Computed values

| formula | space group | case | theory | remark | result |
|---|---|---|---|---|---|
| titanium monosilicide | Pnma, no. 62 | Ag solute, element-rich limits at μi = μi(pure element) or where a vacancy formation energy reaches zero, other compounds neglected | RPBE on r2SCAN geometries | the same calculation in r2SCAN missed its lab check | equilibrium Ea for Ti-vacancy-assisted diffusion from the ground-state site, Ti-rich 8.12 eV; equilibrium activation energy Q for diffusion via Ti vacancies in the Si-rich limit, measured from its lowest-energy site 4.31 eV |
| Ti2N | P42/mnm | dissolved Bi, rich limits set by the pure elements or spontaneous vacancies, ignoring other compounds | DFT (r2SCAN) | this method missed its lab check; this route is in doubt | equilibrium Ea for Ti-vacancy-assisted diffusion from the ground-state site, Ti-rich 4.10 eV; equilibrium activation energy Q for diffusion via Ti vacancies in the N-rich limit, measured from its lowest-energy site 1.90 eV |